Relaxed structures from a DFT study of these cases:
- a Se vacancy with added F near the interface of h-BN on monolayer WSe2
- a Se vacancy near the interface of h-BN on monolayer WSe2

They can include metastable forms and reference structures, such as a clean host or a free molecule. Learned potentials proposed many of the starting structures, and made any amorphous part.

A periodic cell (B84FN84Se31W16, charge -1), relaxed in r2SCAN+rVV10:
216
Lattice="13.1978 0 0 0 11.4296 0 0 0 16.7688" pbc="T T T"
Se 4.291 0.625 1.399
Se 0.966 0.62 1.517
Se 2.628 9.179 1.525
Se 7.536 0.599 1.639
Se 10.878 0.631 1.582
Se 2.706 3.455 1.613
Se 5.888 3.464 1.637
Se 9.228 3.49 1.59
Se 12.544 3.489 1.582
Se 1.011 6.318 1.592
Se 4.296 6.346 1.586
Se 10.889 6.339 1.604
Se 7.585 6.367 1.608
Se 9.234 9.204 1.604
Se 12.532 9.185 1.585
Se 5.947 9.27 1.627
W 2.701 11.141 3.078
W 1.006 2.504 3.218
W 10.891 2.535 3.249
W 1.001 8.244 3.233
W 4.274 8.268 3.231
W 12.548 11.104 3.227
W 4.291 2.318 3.261
W 7.589 2.537 3.26
W 2.672 5.388 3.264
W 5.932 5.421 3.264
W 9.233 5.39 3.265
W 12.557 5.384 3.257
W 10.887 8.249 3.262
W 7.601 8.273 3.283
W 9.26 11.098 3.265
W 5.753 11.217 3.268
Se 1.101 0.601 4.851
Se 7.551 0.622 4.896
Se 10.92 0.634 4.918
F 4.728 0.881 4.897
Se 2.679 3.398 4.901
Se 5.907 3.463 4.892
Se 9.239 3.48 4.924
Se 12.569 3.466 4.901
Se 1.016 6.345 4.918
Se 10.899 6.335 4.921
Se 4.288 6.375 4.923
Se 7.584 6.356 4.936
Se 9.248 9.212 4.942
Se 12.56 9.206 4.902
Se 2.673 9.311 4.856
Se 5.88 9.283 4.912
B 2.7 0.362 8.296
N 4.113 0.633 8.293
B 0.343 1.178 8.324
B 6.941 1.177 8.321
N 1.757 1.451 8.313
N 8.356 1.45 8.35
B 4.585 1.992 8.301
N 5.999 2.265 8.322
N 12.598 2.265 8.348
B 2.229 2.811 8.316
N 3.643 3.082 8.322
B 6.469 3.626 8.333
B 13.069 3.627 8.341
N 1.284 3.899 8.336
B 4.113 4.442 8.327
N 5.527 4.716 8.339
B 1.756 5.26 8.349
N 3.17 5.531 8.336
B 3.642 6.892 8.336
N 2.699 7.98 8.334
B 5.527 8.526 8.333
N 0.343 8.797 8.349
N 6.942 8.797 8.348
B 3.17 9.342 8.311
N 4.584 9.614 8.313
B 0.814 10.158 8.322
B 7.412 10.158 8.334
N 2.227 10.431 8.31
B 5.055 10.975 8.296
N 6.47 11.246 8.317
N 13.068 11.246 8.328
B 9.298 0.362 8.362
N 10.712 0.633 8.388
B 11.184 1.993 8.365
B 8.827 2.81 8.351
N 10.242 3.082 8.363
N 7.884 3.899 8.352
B 10.712 4.443 8.354
N 12.126 4.716 8.355
B 8.354 5.26 8.368
N 9.769 5.531 8.36
B 5.998 6.076 8.362
B 12.598 6.077 8.367
N 0.813 6.348 8.385
N 7.412 6.348 8.396
B 10.241 6.892 8.361
N 5.056 7.165 8.351
N 11.655 7.165 8.366
B 1.285 7.708 8.354
B 7.883 7.708 8.37
N 9.298 7.98 8.367
B 12.127 8.526 8.353
B 9.769 9.342 8.354
N 11.183 9.614 8.354
N 8.826 10.431 8.352
B 11.654 10.975 8.354
N 2.696 0.362 11.587
N 9.295 0.361 11.62
B 4.11 0.634 11.588
B 10.709 0.634 11.62
N 0.339 1.178 11.603
N 6.938 1.178 11.607
B 8.352 1.45 11.617
B 1.754 1.45 11.594
N 4.582 1.994 11.592
N 11.18 1.994 11.621
B 5.995 2.266 11.602
B 12.595 2.266 11.613
N 2.225 2.811 11.598
N 8.824 2.811 11.623
B 3.639 3.083 11.597
B 10.238 3.083 11.625
N 6.467 3.627 11.612
N 13.066 3.627 11.616
B 1.282 3.899 11.608
B 7.881 3.899 11.622
N 4.11 4.444 11.605
N 10.709 4.444 11.629
B 5.524 4.716 11.611
B 12.123 4.716 11.624
N 1.754 5.26 11.611
N 8.352 5.26 11.629
B 3.167 5.532 11.608
B 9.766 5.532 11.63
N 5.995 6.076 11.618
N 12.594 6.076 11.624
B 0.811 6.348 11.616
B 7.41 6.348 11.624
N 3.639 6.893 11.608
N 10.238 6.893 11.631
B 5.053 7.165 11.611
B 11.652 7.165 11.626
N 1.282 7.709 11.611
N 7.881 7.709 11.625
B 2.696 7.981 11.605
B 9.295 7.981 11.628
N 5.524 8.525 11.607
N 12.123 8.525 11.621
B 0.34 8.798 11.611
B 6.938 8.798 11.615
N 3.168 9.342 11.596
N 9.766 9.342 11.625
B 4.582 9.614 11.596
B 11.18 9.614 11.621
N 0.811 10.158 11.602
N 7.41 10.158 11.613
B 2.225 10.431 11.593
B 8.823 10.431 11.62
N 5.053 10.975 11.591
N 11.652 10.975 11.617
B 6.467 11.247 11.602
B 13.066 11.247 11.607
B 2.698 0.353 14.835
N 4.111 0.624 14.799
B 4.582 1.984 14.845
B 5.053 10.966 14.85
B 9.296 0.353 14.888
N 10.709 0.624 14.86
B 0.341 1.168 14.877
B 6.939 1.169 14.888
N 1.755 1.442 14.853
N 8.353 1.442 14.895
B 11.181 1.984 14.883
N 5.996 2.256 14.873
N 12.595 2.256 14.885
B 2.226 2.802 14.871
B 8.825 2.802 14.905
N 3.641 3.073 14.862
N 10.239 3.073 14.899
B 6.467 3.617 14.897
B 13.066 3.618 14.896
N 1.282 3.89 14.887
N 7.881 3.89 14.906
B 4.111 4.434 14.889
B 10.71 4.434 14.911
N 5.525 4.707 14.894
N 12.124 4.707 14.901
B 1.754 5.251 14.882
B 8.352 5.251 14.902
N 3.168 5.522 14.89
N 9.767 5.523 14.914
B 5.996 6.068 14.887
B 12.596 6.068 14.888
N 0.811 6.339 14.858
N 7.41 6.339 14.872
B 3.64 6.883 14.886
B 10.239 6.883 14.911
N 5.054 7.157 14.884
N 11.653 7.157 14.897
B 1.283 7.699 14.87
B 7.882 7.699 14.892
N 2.697 7.971 14.869
N 9.296 7.971 14.904
B 5.525 8.517 14.886
B 12.124 8.517 14.896
N 0.341 8.788 14.878
N 6.94 8.788 14.89
B 3.168 9.332 14.869
B 9.767 9.333 14.906
N 4.582 9.605 14.868
N 11.181 9.605 14.897
B 0.812 10.149 14.876
B 7.41 10.149 14.898
N 2.225 10.422 14.858
N 8.824 10.422 14.901
B 11.652 10.966 14.881
N 6.467 11.237 14.879
N 13.066 11.237 14.877

A periodic cell (B84FN84Se31W16, charge -2, net moment 1 μB), relaxed in r2SCAN+rVV10:
216
Lattice="13.1978 0 0 0 11.4296 0 0 0 16.7688" pbc="T T T"
Se 3.98 0.466 1.344
Se 7.287 0.504 1.502
Se 5.606 9.023 1.511
Se 10.556 0.497 1.579
Se 5.48 3.32 1.647
Se 8.882 3.354 1.584
Se 12.207 3.351 1.597
Se 0.646 6.219 1.593
Se 3.929 6.233 1.589
Se 7.226 6.183 1.583
Se 10.54 6.2 1.61
Se 8.896 9.055 1.582
Se 12.192 9.058 1.61
Se 0.693 0.458 1.653
Se 2.351 3.334 1.654
Se 2.265 9.174 1.661
W 5.567 10.991 3.053
W 7.222 2.373 3.216
W 3.957 8.149 3.23
W 7.233 8.107 3.229
W 8.886 10.976 3.225
W 3.888 2.092 3.272
W 0.644 2.401 3.272
W 10.538 2.398 3.251
W 8.871 5.249 3.259
W 2.298 5.314 3.27
W 5.566 5.291 3.264
W 12.207 5.254 3.269
W 0.612 8.1 3.284
W 10.535 8.113 3.262
W 12.153 10.951 3.269
W 2.528 11.171 3.277
Se 7.132 0.472 4.843
Se 5.565 9.181 4.847
Se 0.662 0.483 4.914
Se 10.506 0.499 4.923
Se 2.323 3.345 4.908
Se 5.513 3.271 4.876
Se 8.853 3.328 4.9
Se 12.188 3.345 4.928
Se 7.221 6.217 4.926
Se 10.529 6.2 4.919
Se 3.942 6.267 4.924
Se 8.863 9.076 4.9
Se 12.176 9.064 4.939
Se 2.331 9.181 4.889
F 3.503 0.748 4.977
Se 0.646 6.207 4.959
B 2.796 0.39 8.288
B 9.396 0.39 8.348
N 4.21 0.661 8.29
B 0.44 1.205 8.335
B 7.037 1.205 8.312
N 1.853 1.478 8.314
N 8.453 1.478 8.332
B 4.681 2.021 8.291
N 6.096 2.293 8.316
B 2.324 2.838 8.314
B 8.923 2.839 8.338
N 3.739 3.11 8.314
B 6.566 3.654 8.323
B 4.209 4.47 8.324
N 5.624 4.744 8.331
B 6.095 6.104 8.345
B 3.738 6.92 8.338
N 5.153 7.193 8.335
N 2.796 8.008 8.348
B 5.623 8.554 8.316
N 7.038 8.825 8.329
B 3.266 9.37 8.313
N 4.68 9.642 8.316
B 0.911 10.187 8.335
B 7.509 10.186 8.32
N 2.324 10.459 8.316
N 8.923 10.459 8.342
B 5.151 11.003 8.297
N 6.566 11.273 8.321
N 10.809 0.662 8.392
B 11.281 2.022 8.363
N 12.695 2.294 8.361
N 10.338 3.111 8.354
B 13.166 3.655 8.353
N 1.381 3.927 8.361
N 7.979 3.927 8.355
B 10.809 4.471 8.357
N 12.223 4.744 8.365
B 1.852 5.287 8.37
B 8.451 5.288 8.37
N 3.266 5.559 8.359
N 9.865 5.559 8.378
B 12.695 6.105 8.373
N 0.911 6.377 8.404
N 7.509 6.377 8.388
B 10.338 6.92 8.362
N 11.752 7.193 8.367
B 1.382 7.736 8.362
B 7.98 7.736 8.354
N 9.395 8.008 8.363
B 12.223 8.554 8.357
N 0.439 8.825 8.355
B 9.866 9.37 8.352
N 11.279 9.642 8.373
B 11.752 11.003 8.373
N 13.165 11.274 8.362
N 2.797 0.399 11.589
N 9.396 0.399 11.613
B 4.211 0.671 11.584
B 10.81 0.671 11.62
N 0.44 1.216 11.613
N 7.039 1.216 11.593
B 1.855 1.488 11.601
B 8.453 1.488 11.607
N 4.683 2.032 11.585
N 11.281 2.032 11.623
B 6.096 2.304 11.592
B 12.696 2.304 11.621
N 2.326 2.848 11.604
N 8.925 2.848 11.615
B 3.74 3.12 11.597
B 10.339 3.12 11.623
N 6.568 3.665 11.603
N 13.167 3.665 11.626
B 1.383 3.937 11.617
B 7.982 3.937 11.612
N 4.211 4.481 11.605
N 10.81 4.481 11.63
B 5.625 4.753 11.605
B 12.224 4.753 11.631
N 1.855 5.298 11.622
N 8.453 5.298 11.62
B 3.268 5.57 11.613
B 9.867 5.57 11.627
N 6.096 6.114 11.61
N 12.695 6.114 11.633
B 0.912 6.386 11.627
B 7.511 6.386 11.614
N 3.74 6.931 11.611
N 10.339 6.93 11.63
B 5.154 7.203 11.606
B 11.753 7.203 11.632
N 1.383 7.747 11.622
N 7.982 7.747 11.614
B 2.797 8.019 11.61
B 9.396 8.019 11.622
N 5.625 8.563 11.598
N 12.224 8.563 11.629
B 0.441 8.835 11.622
B 7.039 8.835 11.603
N 3.268 9.38 11.598
N 9.867 9.38 11.621
B 4.682 9.652 11.591
B 11.282 9.652 11.624
N 0.912 10.196 11.612
N 7.511 10.196 11.599
B 2.326 10.468 11.598
B 8.925 10.468 11.611
N 5.154 11.012 11.582
N 11.753 11.012 11.622
B 6.568 11.285 11.589
B 13.167 11.285 11.616
B 2.806 0.401 14.845
N 4.219 0.673 14.779
B 4.69 2.032 14.84
N 4.689 9.653 14.843
B 5.16 11.014 14.82
N 6.574 11.285 14.835
B 9.404 0.401 14.879
N 10.818 0.673 14.858
B 0.449 1.216 14.894
B 7.046 1.216 14.862
N 1.862 1.489 14.873
N 8.461 1.489 14.874
B 11.289 2.032 14.891
N 6.104 2.304 14.855
N 12.703 2.304 14.895
B 2.333 2.849 14.888
B 8.931 2.85 14.894
N 3.748 3.121 14.871
N 10.347 3.121 14.9
B 6.574 3.665 14.885
B 13.174 3.665 14.909
N 1.39 3.938 14.891
N 7.988 3.938 14.879
B 4.218 4.481 14.892
B 10.817 4.482 14.911
N 5.632 4.755 14.888
N 12.231 4.755 14.911
B 1.861 5.298 14.887
B 8.46 5.299 14.88
N 3.275 5.57 14.882
N 9.874 5.57 14.89
B 6.104 6.115 14.883
B 12.704 6.115 14.907
N 0.92 6.388 14.873
N 7.518 6.388 14.855
B 3.747 6.931 14.893
B 10.346 6.931 14.906
N 5.162 7.204 14.884
N 11.76 7.204 14.912
B 1.391 7.748 14.896
B 7.989 7.747 14.878
N 2.805 8.019 14.887
N 9.404 8.019 14.888
B 5.632 8.565 14.877
B 12.232 8.565 14.914
N 0.448 8.836 14.905
N 7.047 8.836 14.871
B 3.276 9.381 14.875
B 9.874 9.38 14.898
N 11.288 9.653 14.893
B 0.92 10.197 14.897
B 7.517 10.197 14.872
N 2.333 10.47 14.867
N 8.932 10.47 14.883
B 11.76 11.014 14.884
N 13.173 11.284 14.883

A periodic cell (B84FN84Se31W16, charge +1), relaxed in HSE06+D3(BJ):
216
Lattice="13.1978 0 0 0 11.4296 0 0 0 16.7688" pbc="T T T"
Se 5.519 1.727 1.53
Se 2.221 1.705 1.584
Se 8.82 1.705 1.582
Se 12.118 1.713 1.609
Se 0.575 4.582 1.602
Se 3.89 4.596 1.579
Se 7.148 4.6 1.578
Se 10.465 4.578 1.602
Se 2.223 7.445 1.608
Se 8.816 7.445 1.607
Se 12.118 7.44 1.609
Se 5.519 7.457 1.602
Se 0.57 10.293 1.614
Se 3.85 10.317 1.583
Se 7.189 10.314 1.582
Se 10.469 10.297 1.613
W 3.895 0.792 3.201
W 7.146 0.791 3.2
W 2.251 3.617 3.233
W 5.52 3.607 3.196
W 8.789 3.618 3.232
W 5.52 9.387 3.235
W 0.581 0.772 3.26
W 10.459 0.773 3.26
W 12.12 3.621 3.25
W 0.577 6.488 3.254
W 3.877 6.487 3.251
W 7.163 6.489 3.251
W 10.463 6.486 3.254
W 12.118 9.342 3.263
W 2.232 9.353 3.26
W 8.81 9.354 3.258
F 5.52 1.731 4.396
Se 2.272 1.724 4.886
Se 8.767 1.725 4.885
Se 12.118 1.723 4.904
Se 3.904 4.549 4.882
Se 0.588 4.571 4.889
Se 7.135 4.553 4.88
Se 10.45 4.567 4.888
Se 2.229 7.437 4.903
Se 8.809 7.438 4.902
Se 12.118 7.43 4.906
Se 5.52 7.469 4.89
Se 0.576 10.296 4.91
Se 7.15 10.35 4.887
Se 10.462 10.3 4.91
Se 3.89 10.352 4.888
N 3.76 0.31 8.239
B 6.588 0.854 8.239
B 4.232 1.671 8.229
N 5.646 1.943 8.21
N 3.289 2.76 8.239
B 6.118 3.303 8.234
N 7.532 3.575 8.249
B 3.76 4.121 8.249
N 5.175 4.392 8.24
N 6.116 10.923 8.248
B 2.346 0.038 8.265
B 8.945 0.038 8.267
N 10.359 0.311 8.271
B 13.187 0.855 8.296
N 1.403 1.126 8.272
N 8.002 1.125 8.254
B 10.831 1.671 8.287
N 12.245 1.944 8.31
B 1.875 2.487 8.268
B 8.474 2.486 8.259
N 9.889 2.76 8.264
B 12.716 3.303 8.294
N 0.933 3.575 8.28
B 10.36 4.12 8.275
N 11.774 4.392 8.277
B 1.403 4.936 8.275
B 8.003 4.936 8.265
N 2.817 5.209 8.264
N 9.416 5.209 8.277
B 5.646 5.753 8.26
B 12.245 5.753 8.283
N 0.461 6.026 8.274
N 7.06 6.026 8.256
B 3.288 6.57 8.288
B 9.887 6.569 8.299
N 4.702 6.841 8.274
N 11.301 6.841 8.292
B 0.933 7.386 8.292
B 7.532 7.386 8.282
N 2.347 7.658 8.308
N 8.945 7.658 8.309
B 5.175 8.201 8.274
B 11.773 8.201 8.292
N 6.589 8.474 8.266
N 13.188 8.474 8.282
B 2.818 9.018 8.29
B 9.417 9.018 8.295
N 4.232 9.29 8.27
N 10.831 9.29 8.291
B 0.461 9.835 8.284
B 7.06 9.835 8.265
N 1.876 10.107 8.274
N 8.475 10.107 8.266
B 4.703 10.651 8.255
B 11.302 10.651 8.286
N 12.715 10.924 8.285
N 2.347 0.045 11.618
N 8.945 0.045 11.618
B 3.761 0.317 11.612
B 10.36 0.317 11.622
N 6.589 0.861 11.609
N 13.188 0.861 11.624
B 1.404 1.133 11.62
B 8.003 1.133 11.613
N 4.232 1.677 11.609
N 10.831 1.677 11.623
B 5.646 1.95 11.608
B 12.245 1.95 11.624
N 1.875 2.494 11.617
N 8.474 2.494 11.614
B 3.289 2.766 11.612
B 9.888 2.766 11.62
N 6.117 3.31 11.608
N 12.716 3.31 11.624
B 0.933 3.582 11.621
B 7.531 3.582 11.612
N 3.761 4.127 11.613
N 10.36 4.127 11.623
B 5.175 4.399 11.611
B 11.774 4.399 11.625
N 1.404 4.943 11.622
N 8.003 4.943 11.616
B 2.818 5.215 11.618
B 9.417 5.215 11.621
N 5.646 5.759 11.614
N 12.245 5.759 11.627
B 0.461 6.032 11.626
B 7.06 6.032 11.617
N 3.289 6.576 11.62
N 9.888 6.576 11.625
B 4.703 6.848 11.617
B 11.302 6.848 11.627
N 0.933 7.392 11.627
N 7.531 7.392 11.62
B 2.347 7.664 11.623
B 8.946 7.664 11.623
N 5.175 8.209 11.617
N 11.774 8.209 11.629
B 6.589 8.481 11.617
B 13.188 8.481 11.627
N 2.818 9.025 11.621
N 9.417 9.025 11.624
B 4.232 9.297 11.617
B 10.831 9.297 11.626
N 0.461 9.841 11.626
N 7.06 9.841 11.616
B 1.875 10.114 11.622
B 8.474 10.114 11.619
N 4.703 10.658 11.613
N 11.302 10.658 11.626
B 6.117 10.93 11.612
B 12.716 10.93 11.626
B 6.591 0.86 14.942
B 4.235 1.677 14.95
N 5.649 1.949 14.927
N 12.248 1.949 14.949
B 6.12 3.309 14.944
N 2.349 7.664 14.948
N 8.948 7.664 14.947
B 2.349 0.044 14.97
B 8.948 0.044 14.969
N 3.763 0.317 14.972
N 10.362 0.316 14.983
B 13.189 0.86 14.958
N 1.406 1.132 14.965
N 8.005 1.132 14.959
B 10.834 1.677 14.966
B 1.877 2.492 14.963
B 8.477 2.492 14.961
N 3.292 2.765 14.969
N 9.891 2.765 14.979
B 12.719 3.309 14.961
N 0.935 3.58 14.969
N 7.534 3.581 14.96
B 3.763 4.126 14.965
B 10.362 4.126 14.975
N 5.178 4.398 14.966
N 11.777 4.398 14.98
B 1.406 4.942 14.973
B 8.005 4.942 14.966
N 2.82 5.215 14.971
N 9.419 5.215 14.973
B 5.649 5.759 14.967
B 12.247 5.758 14.979
N 0.464 6.031 14.985
N 7.063 6.031 14.976
B 3.291 6.575 14.956
B 9.89 6.575 14.959
N 4.705 6.846 14.966
N 11.304 6.846 14.974
B 0.935 7.392 14.969
B 7.535 7.392 14.962
B 5.177 8.207 14.966
B 11.776 8.207 14.975
N 6.592 8.48 14.976
N 13.191 8.48 14.985
B 2.821 9.024 14.959
B 9.42 9.024 14.96
N 4.235 9.295 14.968
N 10.834 9.295 14.974
B 0.464 9.841 14.978
B 7.063 9.841 14.967
N 1.879 10.113 14.978
N 8.477 10.113 14.973
B 4.706 10.656 14.964
B 11.305 10.656 14.976
N 6.119 10.93 14.963
N 12.718 10.929 14.978

A periodic cell (B84FN84Se31W16, net moment 1 μB), relaxed in HSE06+D3(BJ):
216
Lattice="13.1978 0 0 0 11.4296 0 0 0 16.7688" pbc="T T T"
Se 2.489 3.264 1.516
Se 5.895 3.269 1.517
Se 0.916 0.33 1.615
Se 7.472 0.329 1.615
Se 10.794 0.349 1.629
Se 4.196 0.387 1.589
Se 9.145 3.208 1.609
Se 12.436 3.213 1.609
Se 0.879 6.096 1.592
Se 4.194 6.094 1.58
Se 7.511 6.096 1.593
Se 10.792 6.082 1.607
Se 9.145 8.946 1.621
Se 12.436 8.941 1.622
Se 2.526 8.959 1.595
Se 5.858 8.953 1.594
W 4.191 2.376 3.091
W 0.918 2.258 3.235
W 7.466 2.257 3.236
W 2.534 5.127 3.218
W 5.855 5.131 3.218
W 9.141 5.125 3.25
W 12.446 5.128 3.249
W 4.192 8.001 3.231
W 2.592 10.83 3.248
W 5.799 10.825 3.249
W 10.792 2.261 3.262
W 0.896 7.984 3.258
W 7.491 7.984 3.258
W 10.791 7.981 3.267
W 9.13 10.841 3.277
W 12.458 10.838 3.277
F 4.197 11.412 4.545
Se 5.791 3.193 4.85
Se 0.957 0.367 4.899
Se 7.432 0.367 4.9
Se 10.794 0.362 4.917
Se 2.591 3.189 4.851
Se 9.12 3.21 4.891
Se 12.461 3.216 4.89
Se 0.907 6.065 4.893
Se 4.194 6.078 4.863
Se 7.482 6.065 4.893
Se 10.793 6.066 4.905
Se 2.556 8.939 4.898
Se 5.829 8.933 4.899
Se 9.135 8.933 4.916
Se 12.446 8.928 4.916
B 2.731 0.427 8.233
N 4.145 0.699 8.222
N 1.788 1.516 8.246
B 4.616 2.059 8.24
B 2.26 2.876 8.249
N 3.674 3.148 8.249
N 2.259 10.495 8.248
B 5.087 11.04 8.241
B 9.33 0.427 8.292
N 10.743 0.7 8.32
B 0.374 1.243 8.274
B 6.973 1.242 8.263
N 8.387 1.515 8.274
B 11.215 2.059 8.304
N 6.031 2.33 8.258
N 12.629 2.331 8.293
B 8.859 2.876 8.277
N 10.273 3.148 8.29
B 6.501 3.691 8.262
B 13.1 3.692 8.275
N 1.316 3.965 8.264
N 7.915 3.965 8.275
B 4.145 4.508 8.258
B 10.743 4.509 8.285
N 5.559 4.781 8.257
N 12.158 4.781 8.277
B 1.787 5.325 8.283
B 8.386 5.325 8.295
N 3.201 5.596 8.274
N 9.8 5.597 8.294
B 6.03 6.141 8.28
B 12.629 6.142 8.293
N 0.845 6.414 8.311
N 7.444 6.414 8.312
B 3.673 6.957 8.276
B 10.272 6.957 8.297
N 5.088 7.23 8.271
N 11.687 7.23 8.289
B 1.317 7.774 8.299
B 7.916 7.774 8.303
N 2.731 8.045 8.286
N 9.33 8.045 8.306
B 5.559 8.591 8.267
B 12.158 8.591 8.289
N 0.375 8.863 8.29
N 6.974 8.863 8.281
B 3.202 9.406 8.258
B 9.801 9.406 8.291
N 4.615 9.679 8.25
N 11.214 9.68 8.29
B 0.845 10.223 8.272
B 7.444 10.223 8.274
N 8.858 10.496 8.28
B 11.685 11.04 8.299
N 6.501 11.311 8.262
N 13.099 11.312 8.281
N 2.726 0.436 11.609
N 9.325 0.436 11.625
B 4.14 0.708 11.608
B 10.739 0.708 11.625
N 0.369 1.252 11.618
N 6.968 1.252 11.614
B 1.783 1.524 11.612
B 8.382 1.524 11.62
N 4.611 2.069 11.607
N 11.21 2.069 11.624
B 6.025 2.341 11.611
B 12.624 2.341 11.621
N 2.254 2.885 11.61
N 8.853 2.885 11.622
B 3.668 3.157 11.608
B 10.267 3.157 11.624
N 6.497 3.701 11.613
N 13.095 3.702 11.62
B 1.312 3.974 11.615
B 7.911 3.974 11.619
N 4.14 4.518 11.61
N 10.739 4.518 11.625
B 5.554 4.79 11.613
B 12.153 4.79 11.623
N 1.783 5.334 11.616
N 8.382 5.334 11.622
B 3.197 5.606 11.613
B 9.796 5.606 11.625
N 6.025 6.151 11.616
N 12.624 6.151 11.624
B 0.84 6.423 11.62
B 7.439 6.423 11.62
N 3.668 6.967 11.615
N 10.267 6.967 11.628
B 5.082 7.239 11.615
B 11.681 7.239 11.627
N 1.312 7.784 11.62
N 7.911 7.784 11.623
B 2.726 8.056 11.616
B 9.325 8.056 11.626
N 5.554 8.6 11.615
N 12.153 8.6 11.627
B 0.369 8.872 11.622
B 6.968 8.872 11.619
N 3.197 9.416 11.614
N 9.796 9.416 11.628
B 4.611 9.688 11.612
B 11.21 9.688 11.628
N 0.84 10.233 11.62
N 7.439 10.233 11.619
B 2.255 10.505 11.614
B 8.853 10.505 11.624
N 5.082 11.049 11.61
N 11.681 11.049 11.627
B 6.497 11.321 11.614
B 13.095 11.321 11.622
N 4.136 0.71 14.93
B 4.608 2.07 14.934
N 6.022 2.341 14.939
N 3.666 3.159 14.943
B 1.779 5.336 14.942
N 3.193 5.607 14.948
N 0.837 6.425 14.933
N 7.436 6.425 14.934
B 1.309 7.784 14.949
B 2.723 0.438 14.955
B 9.322 0.438 14.97
N 10.735 0.71 14.951
B 0.366 1.253 14.963
B 6.965 1.253 14.958
N 1.78 1.526 14.963
N 8.379 1.526 14.974
B 11.207 2.07 14.956
N 12.621 2.341 14.955
B 2.251 2.887 14.954
B 8.85 2.887 14.971
N 10.265 3.159 14.967
B 6.493 3.702 14.955
B 13.092 3.702 14.961
N 1.308 3.975 14.951
N 7.907 3.975 14.965
B 4.136 4.519 14.95
B 10.735 4.519 14.972
N 5.551 4.792 14.957
N 12.15 4.792 14.974
B 8.378 5.336 14.954
N 9.792 5.607 14.967
B 6.022 6.152 14.951
B 12.621 6.153 14.961
B 3.665 6.968 14.954
B 10.264 6.968 14.97
N 5.08 7.241 14.961
N 11.678 7.241 14.977
B 7.908 7.784 14.951
N 2.723 8.056 14.953
N 9.322 8.056 14.964
B 5.551 8.601 14.964
B 12.15 8.601 14.979
N 0.367 8.873 14.969
N 6.966 8.873 14.962
B 3.194 9.417 14.966
B 9.792 9.417 14.979
N 4.607 9.69 14.966
N 11.206 9.69 14.982
B 0.837 10.234 14.973
B 7.436 10.234 14.971
N 2.251 10.507 14.973
N 8.85 10.507 14.983
B 5.078 11.051 14.951
B 11.677 11.051 14.967
N 6.492 11.322 14.96
N 13.091 11.322 14.97
